Simulation summary

r2SCAN on HSE06 geometries gives substitutional Tc on the Hf site in monoclinic hafnia (space group P2₁/c) (charge -1, spin 1, about C1 symmetry, nucleus: O with 2 Hf at 2.03 to 2.10 Å and 1 Tc at 2.09 Å, 2.09 Å from the atom with the most spin) a ¹⁷O quadrupole coupling constant of -2.83 MHz and a local spin population from Voronoi analysis of 0.042 electrons.
DD-PBE0 on HSE06 geometries gives a pair made of Si replacing Al and C replacing O (Si(Al)–C(O)) in α-Al2O3 (space group #167) (charge +2, spin 1/2, about C1 symmetry, nucleus: O with 1 Si at 1.78 Å and 3 Al at 1.86 to 2.13 Å, 2.63 Å from the atom with the most spin) (remark: the sign means little, as η is near 1) a ¹⁷O quadrupole coupling constant of 3.57 MHz.
r2SCAN on HSE06 geometries predicts that a pair made of Ti replacing Mg and Ga replacing Mg (Ti(Mg)–Ga(Mg)) in magnesium oxide MgO (space group #225) (charge -1, spin 1, about C2v symmetry, nucleus: O with 5 Mg at 2.03 to 2.11 Å and 1 Ti at 2.20 Å, 2.2 Å from the atom with the most spin, mean of 2 alike) has a ¹⁷O quadrupole coupling constant of -0.40 MHz and a local spin population from Voronoi analysis of 0.062 electrons.
r2SCAN on HSE06 geometries predicts that W on Ti's site in rutile TiO2 (space group P42/mnm) (charge 0, spin 1, about Cs symmetry, nucleus: O with 2 Ti at 1.95 to 2.00 Å and 1 W at 1.99 Å, 4.6 Å from the atom with the most spin, mean of 2 alike) (remark: the sign means little, as η is near 1) has a ¹⁷O quadrupole coupling constant of 1.65 MHz.
DFT-HSE06 predicts that Ag replacing Zr (Ag(Zr)) in monoclinic ZrO2 (space group #14) (charge +2, spin 1/2, about C1 symmetry, nucleus: O with 3 Zr at 2.07 to 2.13 Å, 2.67 Å from the atom with the most spin) (remark: a lower, rearranged state exists; the sign means little, as η is near 1) has a ¹⁷O quadrupole coupling constant of -0.54 MHz and an asymmetry parameter η of 0.93.
r2SCAN on HSE06 geometries predicts that P replacing Si (P(Si)) in zircon (ZrSiO4) (charge -2, spin 1/2, about C1 symmetry, nucleus: O with 1 Si at 1.66 Å and 2 Zr at 2.08 to 2.31 Å, 2.87 Å from the atom with the most spin) (remark: this charge is never the stable one; the sign means little, as η is near 1) has a ¹⁷O quadrupole coupling constant of 2.83 MHz.
DFT-HSE06 predicts that a pair made of N replacing O and N replacing O (N(O)–N(O)) in hafnium zirconium oxide HfZrO4 (space group #7) (polar orthorhombic phase, Hf and Zr in alternate (001) planes, charge +3, spin 1/2, on the O site with 2 Hf and 1 Zr at a mean 2.11 Å and the O site with 2 Hf and 2 Zr at a mean 2.19 Å, about C1 symmetry, nucleus: O with 2 Zr at 1.97 to 2.15 Å and 1 Hf at 2.09 Å, 3.07 Å from the atom with the most spin) (remark: the sign means little, as η is near 1) has a ¹⁷O quadrupole coupling constant of 1.10 MHz and an asymmetry parameter η of 0.96.
r2SCAN on HSE06 geometries predicts that a pair made of N replacing O and N replacing O (N(O)–N(O)) in cubic Y2O3 (charge +1, spin 1/2, about C2 symmetry, nucleus: O with 4 Y at 2.25 to 2.32 Å, 3.56 Å from the atom with the most spin, mean of 2 alike) has a ¹⁷O quadrupole coupling constant of -0.65 MHz and a local spin population from Voronoi analysis of 0.002 electrons.